Simulation summary

Compound & System & Theory & Remark & Polar displacement of the metals along the armchair axis at s = 0.85 Å [Å] & Polar displacement of the metals along the armchair axis at s = 1.02 Å [Å] & Polar displacement of the metals along the armchair axis at s = 1.14 Å [Å] \\
\hline
SnS-type Janus monolayer PbGeSe2 having Ge–Se atoms on the top face and Pb–Se atoms on the bottom face & whole-layer polarization reversal at constant lattice, s the path length counting all atoms & r2SCAN+rVV10 & not checked against measurements & -0.22 & -0.31 & -0.38 \\